Compound, Space group, Case, Functional, Remark, Substitution energy [eV]
Al1 As1 Ga2 Sb2, P3m1, "Ge dopant on a Sb site (next to 3 Al and 1 Ga), 1 out of 8", optB88-vdW, doubtful: it includes the strain energy of another functional's geometry, 0.57